Relaxed structures from a DFT study of HNMe2 adsorbed on Cu(100), with half a layer of Cl in fourfold hollows (c(2×2))

They can include metastable forms and reference structures, such as a clean host or a free molecule. Learned potentials proposed many of the starting structures, and made any amorphous part.

A slab (C2Cl8Cu64H7N), relaxed in r2SCAN+rVV10 with the first 32 atoms held:
82
Lattice="10.07 0 0 0 10.07 0 0 0 28" pbc="T T F"
Cu 1.259 1.259 5
Cu 3.776 1.259 5
Cu 6.294 1.259 5
Cu 8.811 1.259 5
Cu 1.259 3.776 5
Cu 3.776 3.776 5
Cu 6.294 3.776 5
Cu 8.811 3.776 5
Cu 1.259 6.294 5
Cu 3.776 6.294 5
Cu 6.294 6.294 5
Cu 8.811 6.294 5
Cu 1.259 8.811 5
Cu 3.776 8.811 5
Cu 6.294 8.811 5
Cu 8.811 8.811 5
Cu 0 0 6.78
Cu 2.518 0 6.78
Cu 5.035 0 6.78
Cu 7.553 0 6.78
Cu 0 2.518 6.78
Cu 2.518 2.518 6.78
Cu 5.035 2.518 6.78
Cu 7.553 2.518 6.78
Cu 0 5.035 6.78
Cu 2.518 5.035 6.78
Cu 5.035 5.035 6.78
Cu 7.553 5.035 6.78
Cu 0 7.553 6.78
Cu 2.518 7.553 6.78
Cu 5.035 7.553 6.78
Cu 7.553 7.553 6.78
Cu 1.259 1.259 8.584
Cu 3.776 1.259 8.569
Cu 6.294 1.258 8.584
Cu 8.811 1.259 8.569
Cu 1.26 3.776 8.569
Cu 3.777 3.777 8.584
Cu 6.294 3.777 8.567
Cu 8.812 3.777 8.584
Cu 1.259 6.294 8.583
Cu 3.777 6.295 8.569
Cu 6.294 6.295 8.582
Cu 8.812 6.294 8.569
Cu 1.259 8.812 8.567
Cu 3.777 8.811 8.584
Cu 6.293 8.812 8.57
Cu 8.81 8.811 8.582
Cu 0.001 0 10.365
Cu 2.517 0.001 10.365
Cu 5.035 0 10.367
Cu 7.551 0 10.369
Cu 0.001 2.517 10.366
Cu 2.518 2.518 10.367
Cu 5.034 2.519 10.364
Cu 7.554 2.519 10.363
Cu 0.001 5.035 10.367
Cu 2.518 5.035 10.366
Cu 5.035 5.035 10.365
Cu 7.554 5.035 10.364
Cu 0.001 7.552 10.364
Cu 2.517 7.551 10.364
Cu 5.036 7.555 10.37
Cu 7.551 7.554 10.368
Cl 1.26 1.26 12.025
Cl 6.291 1.272 12.018
Cl 3.775 3.777 12.025
Cl 8.815 3.774 12.024
Cl 1.263 6.292 12.024
Cl 6.299 6.284 12.002
Cl 3.767 8.814 12.021
Cl 8.822 8.807 12.001
H 5.564 9.559 14.177
N 6.275 8.863 14.366
H 7.744 0.274 14.534
H 4.822 7.37 14.556
C 5.689 7.753 15.096
C 7.379 9.475 15.085
H 6.421 6.944 15.17
H 8.2 8.759 15.162
H 5.377 8.017 16.12
H 7.114 9.794 16.106

A slab (C2Cl8Cu64H7N), relaxed in r2SCAN+rVV10 with the first 32 atoms held:
82
Lattice="10.07 0 0 0 10.07 0 0 0 28" pbc="T T F"
Cu 1.259 1.259 5
Cu 3.776 1.259 5
Cu 6.294 1.259 5
Cu 8.811 1.259 5
Cu 1.259 3.776 5
Cu 3.776 3.776 5
Cu 6.294 3.776 5
Cu 8.811 3.776 5
Cu 1.259 6.294 5
Cu 3.776 6.294 5
Cu 6.294 6.294 5
Cu 8.811 6.294 5
Cu 1.259 8.811 5
Cu 3.776 8.811 5
Cu 6.294 8.811 5
Cu 8.811 8.811 5
Cu 0 0 6.78
Cu 2.518 0 6.78
Cu 5.035 0 6.78
Cu 7.553 0 6.78
Cu 0 2.518 6.78
Cu 2.518 2.518 6.78
Cu 5.035 2.518 6.78
Cu 7.553 2.518 6.78
Cu 0 5.035 6.78
Cu 2.518 5.035 6.78
Cu 5.035 5.035 6.78
Cu 7.553 5.035 6.78
Cu 0 7.553 6.78
Cu 2.518 7.553 6.78
Cu 5.035 7.553 6.78
Cu 7.553 7.553 6.78
Cu 1.259 1.258 8.583
Cu 3.776 1.259 8.569
Cu 6.294 1.26 8.582
Cu 8.811 1.259 8.569
Cu 1.259 3.776 8.567
Cu 3.778 3.776 8.582
Cu 6.295 3.777 8.57
Cu 8.811 3.776 8.584
Cu 1.26 6.294 8.583
Cu 3.777 6.293 8.569
Cu 6.294 6.293 8.584
Cu 8.811 6.294 8.569
Cu 1.259 8.811 8.569
Cu 3.776 8.812 8.584
Cu 6.294 8.811 8.568
Cu 8.811 8.812 8.584
Cu -0.001 -0.001 10.366
Cu 2.517 -0.001 10.367
Cu 7.553 0 10.365
Cu 0.001 2.516 10.363
Cu 2.517 2.516 10.364
Cu 5.037 2.519 10.368
Cu 7.552 2.519 10.369
Cu 0.002 5.036 10.364
Cu 2.518 5.035 10.365
Cu 5.037 5.035 10.369
Cu 7.552 5.035 10.367
Cu 0.001 7.553 10.367
Cu 2.517 7.552 10.366
Cu 5.034 7.553 10.364
Cu 7.553 7.553 10.365
Cu 5.034 10.069 10.364
Cl 6.289 1.248 12
Cl 1.256 1.255 12.024
Cl 3.767 3.771 12.002
Cl 8.824 3.78 12.018
Cl 1.26 6.295 12.025
Cl 6.296 6.302 12.022
Cl 3.774 8.808 12.024
Cl 8.812 8.81 12.025
H 7.032 4.502 14.18
N 6.345 3.782 14.369
H 7.844 2.331 14.533
H 4.836 5.217 14.564
C 6.973 2.686 15.086
C 5.23 4.354 15.102
H 6.266 1.856 15.165
H 4.429 3.613 15.176
H 7.291 2.954 16.107
H 5.492 4.668 16.126

A slab (C2Cl8Cu64H7N), relaxed in r2SCAN+rVV10 with the first 32 atoms held:
82
Lattice="10.07 0 0 0 10.07 0 0 0 28" pbc="T T F"
Cu 1.259 1.259 5
Cu 3.776 1.259 5
Cu 6.294 1.259 5
Cu 8.811 1.259 5
Cu 1.259 3.776 5
Cu 3.776 3.776 5
Cu 6.294 3.776 5
Cu 8.811 3.776 5
Cu 1.259 6.294 5
Cu 3.776 6.294 5
Cu 6.294 6.294 5
Cu 8.811 6.294 5
Cu 1.259 8.811 5
Cu 3.776 8.811 5
Cu 6.294 8.811 5
Cu 8.811 8.811 5
Cu 0 0 6.78
Cu 2.518 0 6.78
Cu 5.035 0 6.78
Cu 7.553 0 6.78
Cu 0 2.518 6.78
Cu 2.518 2.518 6.78
Cu 5.035 2.518 6.78
Cu 7.553 2.518 6.78
Cu 0 5.035 6.78
Cu 2.518 5.035 6.78
Cu 5.035 5.035 6.78
Cu 7.553 5.035 6.78
Cu 0 7.553 6.78
Cu 2.518 7.553 6.78
Cu 5.035 7.553 6.78
Cu 7.553 7.553 6.78
Cu 1.258 1.258 8.584
Cu 3.776 1.258 8.569
Cu 6.294 1.258 8.584
Cu 8.811 1.259 8.57
Cu 1.258 3.776 8.568
Cu 3.776 3.776 8.582
Cu 6.295 3.776 8.568
Cu 8.811 3.776 8.584
Cu 1.258 6.294 8.583
Cu 3.776 6.295 8.568
Cu 6.295 6.295 8.583
Cu 8.812 6.294 8.569
Cu 1.259 8.812 8.569
Cu 3.776 8.812 8.584
Cu 6.294 8.812 8.569
Cu 8.812 8.813 8.583
Cu 0 0.001 10.367
Cu 2.518 -0.001 10.369
Cu 5.035 0 10.369
Cu 7.552 0.001 10.368
Cu -0.001 2.518 10.368
Cu 2.516 2.516 10.363
Cu 5.036 2.517 10.364
Cu 7.552 2.518 10.368
Cu 0 5.035 10.366
Cu 2.517 5.035 10.361
Cu 5.036 5.036 10.361
Cu 7.553 5.035 10.365
Cu 0.001 7.553 10.366
Cu 2.518 7.553 10.366
Cu 5.035 7.554 10.365
Cu 7.554 7.554 10.364
Cl 1.26 1.26 12.021
Cl 6.29 1.263 12.022
Cl 3.771 3.777 12.014
Cl 8.81 3.781 12.024
Cl 1.262 6.295 12.022
Cl 6.293 6.297 12.023
Cl 3.776 8.804 12.027
Cl 8.81 8.81 12.02
H 4.142 6.057 13.888
H 4.986 3.838 14.701
H 2.502 4.379 14.74
H 6.117 5.205 14.828
N 4.111 5.789 14.865
H 2.046 6.084 14.971
C 5.152 4.826 15.164
C 2.787 5.327 15.228
H 5.203 4.679 16.245
H 2.748 5.166 16.308

A slab (C2Cl8Cu64H7N), relaxed in rev-vdW-DF2 with the first 32 atoms held:
82
Lattice="10.204 0 0 0 10.204 0 0 0 28.3724" pbc="T T F"
Cu 1.276 1.276 5.066
Cu 3.826 1.276 5.066
Cu 6.378 1.276 5.066
Cu 8.928 1.276 5.066
Cu 1.276 3.826 5.066
Cu 3.826 3.826 5.066
Cu 6.378 3.826 5.066
Cu 8.928 3.826 5.066
Cu 1.276 6.378 5.066
Cu 3.826 6.378 5.066
Cu 6.378 6.378 5.066
Cu 8.928 6.378 5.066
Cu 1.276 8.928 5.066
Cu 3.826 8.928 5.066
Cu 6.378 8.928 5.066
Cu 8.928 8.928 5.066
Cu 0 0 6.87
Cu 2.551 0 6.87
Cu 5.102 0 6.87
Cu 7.653 0 6.87
Cu 0 2.551 6.87
Cu 2.551 2.551 6.87
Cu 5.102 2.551 6.87
Cu 7.653 2.551 6.87
Cu 0 5.102 6.87
Cu 2.551 5.102 6.87
Cu 5.102 5.102 6.87
Cu 7.653 5.102 6.87
Cu 0 7.653 6.87
Cu 2.551 7.653 6.87
Cu 5.102 7.653 6.87
Cu 7.653 7.653 6.87
Cu 1.276 1.276 8.693
Cu 3.827 1.276 8.679
Cu 6.378 1.276 8.693
Cu 8.929 1.275 8.68
Cu 1.277 3.826 8.68
Cu 3.827 3.827 8.694
Cu 6.378 3.826 8.678
Cu 8.93 3.827 8.693
Cu 1.276 6.377 8.693
Cu 3.827 6.378 8.68
Cu 6.378 6.379 8.691
Cu 8.929 6.378 8.679
Cu 1.276 8.929 8.678
Cu 3.827 8.928 8.694
Cu 6.378 8.929 8.68
Cu 8.928 8.928 8.691
Cu 0.001 0 10.492
Cu 2.551 0.001 10.492
Cu 5.103 0 10.492
Cu 7.652 0.001 10.494
Cu 0.002 2.55 10.493
Cu 2.552 2.551 10.494
Cu 5.101 2.553 10.491
Cu 7.656 2.552 10.49
Cu 0.002 5.101 10.494
Cu 2.553 5.101 10.494
Cu 5.103 5.102 10.492
Cu 7.655 5.101 10.49
Cu 0.002 7.651 10.49
Cu 2.551 7.651 10.491
Cu 5.102 7.655 10.494
Cu 7.652 7.655 10.493
Cl 6.385 6.367 12.143
Cl 8.94 8.921 12.142
Cl 1.278 1.275 12.169
Cl 6.373 1.286 12.166
Cl 3.827 3.826 12.169
Cl 8.932 3.822 12.167
Cl 1.281 6.375 12.167
Cl 3.821 8.93 12.17
H 5.714 9.607 14.274
N 6.418 8.928 14.57
H 7.867 0.236 14.713
H 4.956 7.43 14.74
C 5.804 7.837 15.309
C 7.493 9.586 15.294
H 6.539 7.028 15.445
H 8.327 8.879 15.432
H 5.441 8.135 16.316
H 7.19 9.949 16.3

A slab (C2Cl8Cu64H7N), relaxed in vdW-DF2 with the first 32 atoms held:
82
Lattice="10.6168 0 0 0 10.6168 0 0 0 29.5204" pbc="T T F"
Cu 1.327 1.327 5.272
Cu 3.981 1.327 5.272
Cu 6.636 1.327 5.272
Cu 9.289 1.327 5.272
Cu 1.327 3.981 5.272
Cu 3.981 3.981 5.272
Cu 6.636 3.981 5.272
Cu 9.289 3.981 5.272
Cu 1.327 6.636 5.272
Cu 3.981 6.636 5.272
Cu 6.636 6.636 5.272
Cu 9.289 6.636 5.272
Cu 1.327 9.289 5.272
Cu 3.981 9.289 5.272
Cu 6.636 9.289 5.272
Cu 9.289 9.289 5.272
Cu 0 0 7.148
Cu 2.655 0 7.148
Cu 5.308 0 7.148
Cu 7.963 0 7.148
Cu 0 2.655 7.148
Cu 2.655 2.655 7.148
Cu 5.308 2.655 7.148
Cu 7.963 2.655 7.148
Cu 0 5.308 7.148
Cu 2.655 5.308 7.148
Cu 5.308 5.308 7.148
Cu 7.963 5.308 7.148
Cu 0 7.963 7.148
Cu 2.655 7.963 7.148
Cu 5.308 7.963 7.148
Cu 7.963 7.963 7.148
Cu 1.304 1.326 9.039
Cu 4.002 1.333 9.039
Cu 6.636 1.349 9.041
Cu 9.287 1.304 9.041
Cu 1.327 3.962 9.04
Cu 3.962 3.98 9.039
Cu 6.656 3.976 9.035
Cu 9.298 3.995 9.032
Cu 3.978 6.616 9.038
Cu 6.612 6.632 9.032
Cu 9.318 6.636 9.033
Cu 1.33 6.659 9.041
Cu 1.345 9.293 9.041
Cu 3.98 9.315 9.038
Cu 6.632 9.271 9.038
Cu 9.269 9.29 9.039
Cu 5.276 0.019 10.889
Cu 10.593 0.03 10.898
Cu 0.033 2.64 10.894
Cu 5.327 2.636 10.901
Cu 2.641 2.685 10.895
Cu 7.938 2.661 10.895
Cu 2.686 5.294 10.891
Cu 5.296 5.343 10.889
Cu 7.988 5.264 10.868
Cu 10.591 5.329 10.899
Cu 0.019 7.94 10.901
Cu 2.628 7.981 10.893
Cu 5.333 7.951 10.888
Cu 7.944 7.982 10.873
Cu 2.663 10.59 10.893
Cu 7.98 10.585 10.898
Cl 6.615 0.089 12.809
Cl 2.659 1.328 12.789
Cl 9.299 2.66 12.791
Cl 5.308 4.008 12.799
Cl 1.341 5.33 12.792
Cl 8.008 6.61 12.754
Cl 3.988 7.997 12.807
Cl 10.596 9.299 12.804
H 6.135 8.658 14.621
H 5.277 6.547 15.223
N 6.737 8.043 15.158
H 8.28 9.454 15.165
C 7.837 8.718 15.836
C 6.039 6.979 15.871
H 6.752 6.198 16.146
H 8.601 7.985 16.107
H 5.555 7.338 16.794
H 7.515 9.229 16.757

A slab (Cl8Cu64), relaxed in vdW-DF2 with the first 32 atoms held:
72
Lattice="10.6168 0 0 0 10.6168 0 0 0 29.5204" pbc="T T F"
Cu 1.327 1.327 5.272
Cu 3.981 1.327 5.272
Cu 6.636 1.327 5.272
Cu 9.289 1.327 5.272
Cu 1.327 3.981 5.272
Cu 3.981 3.981 5.272
Cu 6.636 3.981 5.272
Cu 9.289 3.981 5.272
Cu 1.327 6.636 5.272
Cu 3.981 6.636 5.272
Cu 6.636 6.636 5.272
Cu 9.289 6.636 5.272
Cu 1.327 9.289 5.272
Cu 3.981 9.289 5.272
Cu 6.636 9.289 5.272
Cu 9.289 9.289 5.272
Cu 0 0 7.148
Cu 2.655 0 7.148
Cu 5.308 0 7.148
Cu 7.963 0 7.148
Cu 0 2.655 7.148
Cu 2.655 2.655 7.148
Cu 5.308 2.655 7.148
Cu 7.963 2.655 7.148
Cu 0 5.308 7.148
Cu 2.655 5.308 7.148
Cu 5.308 5.308 7.148
Cu 7.963 5.308 7.148
Cu 0 7.963 7.148
Cu 2.655 7.963 7.148
Cu 5.308 7.963 7.148
Cu 7.963 7.963 7.148
Cu 1.307 1.325 9.037
Cu 4.002 1.326 9.037
Cu 6.637 1.346 9.036
Cu 9.29 1.305 9.037
Cu 1.326 3.958 9.038
Cu 3.96 3.98 9.037
Cu 6.656 3.984 9.037
Cu 9.29 4.002 9.037
Cu 3.981 6.613 9.038
Cu 6.616 6.635 9.038
Cu 9.309 6.636 9.038
Cu 1.329 6.653 9.035
Cu 1.349 9.29 9.036
Cu 3.984 9.307 9.037
Cu 6.635 9.268 9.037
Cu 9.27 9.288 9.037
Cu 5.28 0.016 10.892
Cu 10.603 0.026 10.894
Cu 0.029 2.633 10.894
Cu 5.322 2.62 10.889
Cu 2.636 2.683 10.894
Cu 7.93 2.674 10.89
Cu 2.684 5.292 10.894
Cu 5.291 5.335 10.895
Cu 7.981 5.28 10.895
Cu 10.586 5.321 10.89
Cu 0.015 7.927 10.89
Cu 5.339 7.944 10.895
Cu 2.622 7.979 10.891
Cu 7.949 7.996 10.896
Cu 2.675 10.584 10.891
Cu 7.996 10.608 10.892
Cl 2.671 1.32 12.776
Cl 9.283 2.612 12.776
Cl 5.326 3.97 12.776
Cl 1.321 5.266 12.776
Cl 7.965 6.636 12.779
Cl 3.975 7.918 12.775
Cl 0.019 9.279 12.775
Cl 6.636 10.56 12.775
